DFT results

tetragonal Ba2ScAsS5O [I4mm]; SCAN (remark: doubtful: it includes the strain energy of another functional's geometry); ΔH_mix relative to Ba2ScAsO6 (Fm-3m) and Ba2ScAsS6 (Fm-3m) 42.88 meV per atom